First-principles data

Q: What does r2SCAN give for Co3NiAs4HTe4 (P1, #1) (spin-unpolarized)?
A: The density ρ is 7.74 g/cm3, the atomization energy per atom is 3.32 eV per atom and the density of states at the Fermi level is 0.49 per eV per atom.